Q: What does r²SCAN give for a trivalent silicon center (three Si-Si back bonds) plus added chlorine near the (001) Si/HfSiO4 boundary (0.6 Å deep in Si, interface 2, bottom Si(001)/HfSiO4 interface) (remark: one site in one model; shallow levels aren't counted; a lower structure may be missing)?
A: The stable charge across the gap of Si is 0.00 e.

Task: estimate the HSE result for a Si dangling bond (backed by two N and one O) with As in place of the Si near the interface of Si4O5N2 on Si(001) (4.1 Å into the amorphous Si4O5N2 from interface 1) (remark: one site in one model; shallow levels aren't counted).
Answer: stable charge across the gap of Si 0.00 e